Simulation summary

PBEsol predicts that IrAg2CuAl4 (space group P3m1) (-0.8% uniaxial strain along [11-20]) has a mean density of states in a window of roughly ±0.2 eV centred on E_F of 0.233 states/eV per atom, an energy difference ΔE with respect to the unstrained lattice of 0.389 meV atom⁻¹ and a tension-positive uniaxial stress of -1.029 GPa. HSE06 gives GeHgSb2 (space group R-3m, no. 166) an incompressibility of 61 GPa. LDA predicts that CN3V2Zr2 (space group Cmmm, no. 65) has a formation energy from the elements of -1.4 eV per atom. HSE06 gives SrAgI2Br (space group C2) an average electron effective mass of 0.28 mₑ.